Computed values

1. B2 RuGa, cell and coordinates from the r²SCAN meta-GGA: HSE06 + Boltzmann transport with a constant relaxation time (remark: the same calculation in r2SCAN missed its lab check on Hall coefficients for a constant mean free path) ordinary Hall coefficient R_0 in the weak-field limit at 295 K (negative for electron-like carriers) 1.45 ×10⁻¹⁰ m³/C
2. Pd₃S (space group #63), r²SCAN geometry, b < c < a setting: LAK + Boltzmann transport with a constant relaxation time (remark: the same calculation in r2SCAN missed its lab check on Hall coefficients for a constant mean free path; the mean Hall coefficient's sign depends on the scattering that is assumed; so anisotropic that a polycrystal's value can lie far from the mean) normal Hall coefficient at 295 K (low field along a, negative for n-type conduction) -15.1 ×10⁻¹⁰ m³/C, ordinary low-field Hall coefficient R_H for B ∥ b at 295 K (negative for electrons) -2.11 ×10⁻¹⁰ m³/C, weak-field ordinary Hall constant at 295 K for a c-axis field (positive if hole-like) -1.26 ×10⁻¹⁰ m³/C, orientationally averaged weak-field ordinary Hall coefficient at 295 K -6.17 ×10⁻¹⁰ m³/C
3. ScIr₃B (space group #221), cell and coordinates from the r²SCAN meta-GGA: r²SCAN+SOC + Boltzmann transport with a constant relaxation time (remark: the same calculation in r2SCAN missed its lab check on Hall coefficients for a constant mean free path) ordinary Hall coefficient R_0 in the weak-field limit at 295 K (negative for electron-like carriers) 0.261 ×10⁻¹⁰ m³/C
4. Zr₅InPb₃ (space group #193), cell and coordinates from the r²SCAN meta-GGA: HSE06 + Boltzmann transport with a constant relaxation time (remark: the same calculation in r2SCAN missed its lab check on Hall coefficients for a constant mean free path; so anisotropic that a polycrystal's value can lie far from the mean) normal Hall coefficient at 295 K (low field along a, negative for n-type conduction) -2.59 ×10⁻¹⁰ m³/C, weak-field ordinary Hall constant at 295 K for a c-axis field (positive if hole-like) -7.71 ×10⁻¹⁰ m³/C, orientationally averaged weak-field ordinary Hall coefficient at 295 K -4.30 ×10⁻¹⁰ m³/C